Calculated properties

At the HSE06 level, Eu₄N₂BrCl (P-6m2, No. 187) shows a calculated direct band gap of 0.78 eV.
At the r²SCAN+rVV10 level, C₁₈H₁₈Cl₂F₄N₂Pd (P-1, No. 2) shows a Cl NQCC (absolute value) of 36.2 MHz and a frequency of the uppermost Cl NQR line of 18.2 MHz.
At the r2SCAN level, Sr2NiPt3Ga4 (P-4m2) shows a ρλ along the worst axis of 33.8 ×10⁻¹⁶ Ω m².
According to r2SCAN, WNi₆Pd (P4/mmm, No. 123) has a DOS at EF with SOC of 0.51 per eV per atom.
At the r2SCAN level, Y₃Ag₂Zn₉ (Immm, No. 71) shows a formation energy per atom of -0.4 eV atom⁻¹.
At the r²SCAN+U shifted to the HSE06 gap level, TlCrMoF₆ (C2/c, No. 15) shows a n∞ of 1.56, a high-frequency dielectric constant ε∞ of 2.44, a n(589 nm) of 1.58, a birefringence in the long-wavelength limit of 0.017, a birefringence value (Δn) at λ = 589 nm of 0.017 and an Abbe number of 46.
According to r²SCAN shifted to the HSE06 gap, LiAgPuO₄ (Imma, No. 74) has a lowest photon energy with direct absorption coefficient α_dir ≥ 10 μm⁻¹ of 1.92 eV and an ideal PCE at 0.5 μm absorber thickness (direct transitions only) of 25.7 %.
At the r2SCAN level, Ta₄ZnGeC₂ (P-6m2, No. 187) shows a R at λ = 450 nm of 43 %, a R at λ = 550 nm of 50 %, a R at λ = 633 nm of 50 % and a R at λ = 650 nm of 52 %.
At the HSE06 level, TlFe(PO₄)₂ (C2/m, No. 12) shows a calculated energy band gap of 3.3 eV.
At the r2SCAN level, Mg₂Ir₂Ga (P4/mbm, No. 127) shows an atomic volume of 17 Å^3/atom.
At the r2SCAN level, Y₃Ga₈Al₃ (Immm, No. 71) shows a ρλ along the worst axis of 28.0 ×10⁻¹⁶ Ω m².
According to r²SCAN+U+rVV10, Cu(OH)F (P2₁/c, No. 14) has a total magnetic moment per atom of 0.0 μB per atom.
At the r2SCAN level, MnGa₂PuO₈ (Cmmm, No. 65) shows a me* of 1.80 m0.
According to r²SCAN+rVV10 shifted to the HSE06 gap, KNaTl₂Cl₄ (P2/m, No. 10) has a n∞ of 1.85, a high-frequency dielectric constant ε∞ of 3.41, a n(589 nm) of 1.89, a birefringence in the long-wavelength limit of 0.029, a birefringence value (Δn) at λ = 589 nm of 0.032 and an Abbe number of 25.
At the r2SCAN level, BaMgPtAg (R3m) shows a Ba 5d projected DOS at the Fermi level (states/eV per Ba atom) of 0.43, a Pt 5d projected DOS at the Fermi level (states/eV per Pt atom) of 0.14 and an Ag 4d projected DOS at the Fermi level (states/eV per Ag atom) of 0.022.
At the r²SCAN+U level, CoGa(BO₃)₂ (R-3, No. 148) shows a bulk modulus K of 227 GPa.